Calculations on Zr<sub>2</sub>SnIrTe<sub>2</sub> (space group P-4m2, No. 115) with r2SCAN meta-GGA yield a density ρ of 9.13 g/cm^3, a cohesive energy per atom of 5.12 eV/atom and a N(E<sub>F</sub>) of 0.332 per eV per atom. With r2SCAN meta-GGA, we obtain for Ba<sub>12</sub>Lu<sub>23</sub>AgO<sub>48</sub> (space group Pm, No. 6) a density ρ of 8.64 g/cm^3, an E<sub>hull</sub> (compound itself excluded from the hull) of 57 meV/atom and a cohesive energy per atom of 6.55 eV/atom. Calculations on Ca<sub>3</sub>Ag<sub>6</sub>As<sub>4</sub>S<sub>12</sub> (space group R3, No. 146) with r2SCAN meta-GGA yield a density ρ of 3.82 g/cm^3, an E<sub>hull</sub> (compound itself excluded from the hull) of 13 meV/atom and a cohesive energy per atom of 3.53 eV/atom. Calculations on CsSr<sub>2</sub>LaMg<sub>8</sub>Al<sub>8</sub>N<sub>16</sub> (space group I4/m, No. 87) with r2SCAN meta-GGA yield a density ρ of 3.99 g/cm^3, an E<sub>hull</sub> (compound itself excluded from the hull) of 43 meV/atom and a cohesive energy per atom of 4.74 eV/atom. Calculations on NaLa2Th2Os (space group P-3m1) with GGA-PBEsol yield a density ρ of 7.98 g/cm^3, an E<sub>hull</sub> (compound itself excluded from the hull) of 206 meV/atom and a N(E<sub>F</sub>) of 1.26 per eV per atom. Calculations on CsPt<sub>8</sub>Si<sub>8</sub> (space group C2/m, No. 12) with r2SCAN meta-GGA yield a density ρ of 9.78 g/cm^3, an E<sub>hull</sub> (compound itself excluded from the hull) of 37 meV/atom, a cohesive energy per atom of 5.55 eV/atom and a N(E<sub>F</sub>) of 0.17 per eV per atom. Calculations on Sc<sub>2</sub>Cr<sub>2</sub>C<sub>3</sub> (space group C2/m, No. 12) with r2SCAN meta-GGA yield a density ρ of 4.65 g/cm^3, an E<sub>hull</sub> (compound itself excluded from the hull) of 31 meV/atom, a cohesive energy per atom of 5.82 eV/atom and a N(E<sub>F</sub>) of 0.38 per eV per atom. With r2SCAN+rVV10, we obtain for Pt3Cu6Ge (space group Cmmm) a density ρ of 13.39 g/cm^3, an E<sub>hull</sub> (compound itself excluded from the hull) of 54 meV/atom, a cohesive energy per atom of 4.89 eV/atom and a N(E<sub>F</sub>) of 0.34 per eV per atom.